At the a mean-field microkinetic model on RPBE//rev-vdW-DF2 (worse than guessing on published processes) level, thermal ALD of Mo on Mo(110) using Mo(CO)6 and (CH3)2NNH2 (doses: 10 Pa for 2 s then 100 Pa for 10 s, with 5 s purges) (remark: this model missed its lab check; the model has no sink for the precursor's carbon, so any that stays limits growth; saturation is unsure, as dense layers rebuild the surface; unlimited, CVD-like growth from an endless supply of gas, with solid C favoured; not yet steady) shows a net areal density of Mo atoms added per cycle at 300 °C of 0.27 atoms/nm².